* hydroxylated α-Al2O3(0001) surface with 15.3 bridging OH groups per nm², Al atom (in C3H8AlO2; bonded to 2 O, and to 3 O of the surface) of the adsorbed product of the step O-AlMe(OiPr)* + H2O → O-Al(OH)(OiPr)* + CH4 (earlier: AlMe2(OiPr) monomer binds at O-H and loses Me as CH4), coverage 0.73 per nm²: HSE06 ΔSCF on r2SCAN+rVV10 geometries (remark: its lab check passed, but had no case like this; the product may have lower forms) Al 2p3/2 CLS relative to the substrate component 0.26 eV
* pristine NiAl(110), surface Al atom (bonded to 6 Ni and 4 Al, and to F of the adsorbate; 0.1 Å above the adsorbate-free surface's top heavy atom) beside intact adsorbed SiMe3F, coverage 1.08 per nm²: PBEsol ΔSCF on r2SCAN+rVV10 geometries (remark: its lab check passed, but had no case like this) Al 2p3/2 CLS relative to the substrate component 0.42 eV
* pristine RuAl(110), surface Al atom (bonded to 6 Ru and 4 Al, and to Al of the adsorbate; 0.1 Å below the adsorbate-free surface's top heavy atom) beside intact adsorbed AlMe2Cl, coverage 1.00 per nm²: r2SCAN ΔSCF on r2SCAN+rVV10 geometries (remark: its lab check passed, but had no case like this; at best metastable, as a reacted form is lower) Al 2p3/2 CLS relative to the substrate component 0.11 eV, initial-state contribution to the Al 2p3/2 core-level shift relative to the substrate peak 0.28 eV, final-state contribution to the Al 2p3/2 core-level shift relative to the substrate peak -0.17 eV
* NH2/NH3-terminated AlN(0001) (3:1, one adsorbate on each top Al atom), Al atom (bonded to 2 C and Cl, and to N of the surface) of intact adsorbed AlMe2Cl, coverage 1.00 per nm²: PBEsol ΔSCF on r2SCAN+rVV10 geometries (remark: its lab check passed, but had no case like this; the slab has an unscreened polarization field; the slab's own field lowers the top's lines by roughly 0.55 eV against the substrate's) Al 2p3/2 CLS relative to the substrate component -0.30 eV
* Si0.5Ge0.5(100)-(2×1), with one H on each dimer atom, Al atom (in C5H13AlO; bonded to O and 2 C, and to Ge of the surface) of reacted AlMe2(OiPr) (inserted into a surface Ge-Si bond), coverage 0.82 per nm²: PBEsol ΔSCF on r2SCAN+rVV10 geometries (remark: not checked against measurements; one random arrangement of the alloy; other products may be lower) Al 2p3/2 CLS (ref. Al bonded to O and 2 C in gas-phase DMAI) -1.93 eV
* α-cristobalite SiO2(101) surface with 4.9 F atoms per nm², Al atom (bonded to 2 C and Cl, and to F of the surface) of intact adsorbed AlMe2Cl, coverage 0.61 per nm²: PBEsol ΔSCF on r2SCAN+rVV10 geometries (remark: not checked against measurements) Al 2p3/2 binding energy shift relative to Al bonded to 2 C and Cl in gas-phase AlMe2Cl -0.83 eV
* Mo(110) with one threefold-site O atom per two top-layer Mo atoms (2×1 periodicity), Al atom (in C2H6Al; bonded to 2 C, and to 2 O of the surface) of reacted AlMe3 (split into C2H6Al (on O) and CH3 (on Mo)), coverage 0.89 per nm²: PBEsol ΔSCF on r2SCAN+rVV10 geometries (remark: not checked against measurements; other products may be lower) core-level Al 2p3/2 binding-energy shift (relative to Al bonded to 3 C in gaseous AlMe3, after adding the adsorbate-free surface's work function) -1.08 eV